When a Ni atom (in C3NiO3; bonded to 3 C, and to 2 Ni and Al of the surface) of reacted Ni(CO)4 (split into C3NiO3 (on Al and Ni) and CO (on Ni)) on bare NiAl(110) (coverage 1.08 per nm²) is calculated with RPBE ΔSCF on r2SCAN+rVV10 geometries (remark: its lab check passed, but had no case like this; other products may be lower; less sure for a transition metal in a compound), the binding energy Eb of the nickel 2p3/2 level with respect to the Fermi energy after calibration to one experimental line is 853.76 eV and the Ni 2p3/2 chemical shift referenced to the substrate's own Ni 2p3/2 line is 0.89 eV.
We ran RPBE ΔSCF on r2SCAN+rVV10 geometries on a Ni atom (bonded to 8 C) of intact adsorbed NiCp2 on pristine (010) facet of Pnma NiSi (smallest lattice constant b) (θ = 0.89 nm⁻²) (remark: its lab check passed, but had no case like this; the thin slab distorts; the surface is metastable, as it has a lower form; partly dissociated, with a bond stretched by over 18%; its calibration, in a metal, may not carry over; a charge-transfer final state, so the main line may lie higher; less sure for a transition metal in a compound) and found that its binding energy Eb of the nickel 2p3/2 level with respect to the Fermi energy after calibration to one experimental line is 853.23 eV.